HSE06 gives V_Si + 3 H near the Si$_3$N$_4$/Si(001) interface (3.8 Å into the Si from interface 1) (remark: one site in one model; the defect moves or rebonds away from this site; includes a wider rearrangement of the stack; not checked against measurements) a binding energy (positive if bound) relative to 3 separate atoms of interstitial H 8.5 Å into the Si (Fermi level at the CBM of Si) of 5.60 eV.